- SiH2OH* dissociation to SiH2* + OH* on Si-terminated MoSi2(112) (tetragonal phase): rev-vdW-DF2 (remark: this method missed its lab check) transition-state energy relative to the adsorbed reactant 0.10 eV
- CHCHCHCHCC(ads) → CHCCHCHCC(ads) + H(ads) on the Mo(110) surface: rev-vdW-DF2 (remark: this method missed its lab check) transition-state energy relative to the adsorbed reactant 0.25 eV
- breakdown of (CH3)2NNH2* into N(CH3)2* and NH2* on an Ir(111) surface carrying a preadsorbed F layer of 11.6 atoms per nm², simulation cell of 1.03 nm² in the surface plane: RPBE//rev-vdW-DF2 transition-state energy relative to the adsorbed reactant 0.87 eV, transition-state destabilization relative to the clean surface, both energies referenced to the gas (positive = less stable) -0.96 eV
- CCHCHCHCH(C)O(ads) → CCHCCHCH(C)O(ads) + H(ads) on the Ru(10-15) surface: rev-vdW-DF2 (remark: this method missed its lab check) transition-state energy relative to the adsorbed reactant 1.27 eV
- the reaction Ti(CH3CH(CH2)CH3)Br3* → TiBr3* + CH3CH(CH2)CH3* on Al-terminated γ-TiAl(110): r²SCAN+rVV10//rev-vdW-DF2 (remark: the same calculation in rev-vdW-DF2 missed its lab check; the slab's lower magnetic state isn't used) transition-state energy relative to the adsorbed reactant 0.44 eV
- CO* → C* + O* on CO-precovered Rh(111) (6.0 CO/nm²), simulation cell of 1.01 nm² in the surface plane: rev-vdW-DF2 (remark: this method missed its lab check on clean surfaces' barriers) transition-state energy relative to the adsorbed reactant 2.94 eV, Ea,rev (from separately adsorbed products) 1.59 eV, ETS relative to the gas-phase reactant 1.04 eV, transition-state destabilization relative to the clean surface, both energies referenced to the gas (positive = less stable) 0.34 eV
- the reaction SiCl2CH3* → CH3* + SiCl2* on Si-terminated NiSi2(111): rev-vdW-DF2 (remark: this method missed its lab check) transition-state energy relative to the adsorbed reactant 1.70 eV
- splitting of surface-bound SiO into adsorbed oxygen and silicon atoms on Al-terminated CuAl2(001) in the θ phase: optB88-vdW//rev-vdW-DF2 (remark: the same calculation in rev-vdW-DF2 missed its lab check) transition-state energy relative to the adsorbed reactant 0.49 eV, ETS relative to the gas-phase reactant -2.15 eV
- the reaction CH2NH* → CH2N* + H* on Si-terminated C54-TiSi2(111): rev-vdW-DF2 (remark: this method missed its lab check) transition-state energy relative to the adsorbed reactant 1.27 eV, ETS relative to the gas-phase reactant -0.50 eV
- HI_ads → H_ads + I_ads on Al3Sc(111), Al/Sc-terminated: RPBE//rev-vdW-DF2 (remark: the saddle is mainly another motion than the bond's breaking) transition-state energy relative to the adsorbed reactant 0.09 eV, ETS relative to the gas-phase reactant -0.01 eV
- CCHCHO(ads) → CCHCO(ads) + H(ads) on the Co(0001) surface: optB88-vdW//rev-vdW-DF2 (remark: the same calculation in rev-vdW-DF2 missed its lab check) transition-state energy relative to the adsorbed reactant 0.64 eV
- dissociation of adsorbed SiH2Cl into SiHCl* and H* on Si-terminated TaSi2(10-12): optB88-vdW//rev-vdW-DF2 (remark: the same calculation in rev-vdW-DF2 missed its lab check; further bonds break past the saddle) transition-state energy relative to the adsorbed reactant 0.06 eV
- surface reaction CH3NCH2CHN(CH2)CH3_ads → CH3N(CH2)CHCHNCH3_ads + H_ads on CoSi(100), Co/Si termination: rev-vdW-DF2 (remark: this method missed its lab check) transition-state energy relative to the adsorbed reactant 1.04 eV
- the reaction CH2NCH* → CH2N* + CH* on Ru/Si-terminated CsCl-type RuSi(110): RPBE//rev-vdW-DF2 transition-state energy relative to the adsorbed reactant 1.29 eV
- the reaction CHCHO* → HCO* + CH* on Pt(111): rev-vdW-DF2 (remark: this method missed its lab check) transition-state energy relative to the adsorbed reactant 0.82 eV
- reaction Ni(tmeda)* → Ni(CH3N(CH3)CH2CHN(CH3)CH3)* + H* on Ni(111), tmeda: tetramethylethylenediamine: r²SCAN+rVV10//rev-vdW-DF2 (remark: the same calculation in rev-vdW-DF2 missed its lab check; the barrier may be too low, as DFT didn't follow the whole path) transition-state energy relative to the adsorbed reactant 1.69 eV